Zr₃Fe₄Si₄(015) slab [No. 71] by r2SCAN+rVV10 → work function 4.09 eV
BaGa₃Sn(100) slab [No. 107] by r²SCAN → work function 3.64 eV
Sc₃SbS(241̄) slab [No. 15] by r2SCAN+rVV10 → work function 3.58 eV
Ni₂PdP(021) slab [No. 63], spin-unpolarized by r²SCAN → work function 4.78 eV
Ta₁₁NbN₁₂(101̄0) slab [No. 155] by r²SCAN → work function 4.70 eV
Sb₅Se₅S₂(101) slab [No. 12] by r2SCAN+D4 → work function 4.60 eV
Th₃TlC(111) slab [No. 221] by r2SCAN+rVV10 → work function 3.63 eV
Zr₂W₃Si₄(100) slab [No. 62] by r²SCAN → work function 3.82 eV
HfTe [R-3m], (0001) surface by r2SCAN+rVV10 → work function 5.13 eV
Ti₄Nb₃Mo₂(212) slab [No. 2] by r²SCAN → work function 4.52 eV
Ba₂Ca₂Al₁₅(0001) slab [No. 166] by GGA-PBEsol → work function 3.13 eV
Ti4Zn2O [C2/m], (111) surface by GGA-PBEsol → work function 4.19 eV
HfMoTc [Cmcm], (041) surface by r²SCAN → work function 3.79 eV
NaCl-type gallium(II) telluride(100) slab by r2SCAN+rVV10 → work function 4.69 eV
SrMg₆Al₂(011̄2) slab [No. 166] by r2SCAN+rVV10 → work function 3.26 eV
LaNiCuSn₂(100) slab [No. 129], spin-unpolarized by r²SCAN → work function 4.10 eV
HfCuGeAs(113) slab [No. 129] by r²SCAN → work function 4.61 eV
Sc₂CuGa₃(110) slab [No. 25] by r²SCAN → work function 3.83 eV
ordered Hf₀.₂₅Ti₀.₇₅(0001) slab [No. 194] by r2SCAN+rVV10 → work function 4.54 eV
Mg₂Ag₅Ga₃(111̄) slab [No. 15] by r²SCAN → work function 4.19 eV
Pd₆Si(111) slab [No. 63] by r²SCAN → work function 4.88 eV
kappa-phase Hf₉W₄B(112̄0) slab by r²SCAN → work function 3.41 eV
SrPtSi₂(100) slab [No. 63] by r2SCAN+rVV10 → work function 3.89 eV
ZnAl₃(210) slab [No. 221] by r²SCAN → work function 4.28 eV